First-principles data

Calculations on a free-standing (100) film of 8 cation layers cut from tetragonal (P42/nmc) ZrO2 (indexed on a 3.6 × 3.6 × 5.2 Å cell, with 1 × (O added as a peroxide) on each face per 37 Å² cell) with HSE06 on r²SCAN+rVV10 geometries (remark: not checked against measurements; it may have no barrier to the lower form; only metastable; the k-mesh can miss a band edge) yield an ionisation energy (mean of both faces) of 7.05 eV, an electron affinity (mean of both faces) of 2.22 eV and a calculated band gap (counting any surface states) of 4.8 eV.

Calculations on a free-standing (110) slab of monoclinic (P21/c) HfO2 with 8 cation layers (after adsorption of 1 HCl per 38 Å² on each of the two surfaces) with one-shot HSE06 on r²SCAN+rVV10 orbitals and geometries (remark: not checked against measurements; sensitive to the arrangement of H; the k-mesh can miss a band edge) yield an ionisation energy (mean of both faces) of 8.79 eV, an electron affinity (mean of both faces) of 3.03 eV and a calculated band gap (counting any surface states) of 5.8 eV.